First-principles data

At the vdW-DF-cx level, ScRhPtSn (I-4m2) shows an electronic density of states near the Fermi level (within about 0.2 eV) of 0.443 states/eV per atom and a mean Fermi velocity ⟨vF⟩ of 2.816 10⁵ m/s.